{"formula": "bare α-Al2O3(0001)", "case": "reaction SiH4 → SiH3* + H* (dissociative adsorption), 1.37 nm² cell", "xc": "HSE06-D3(BJ)//r²SCAN+rVV10", "remark": "not checked against measurements", "reactant adsorption energy (negative if bound) [eV]": -0.64, "reaction energy referenced to the separated reactants, for the most favorable site found [eV]": -1.17}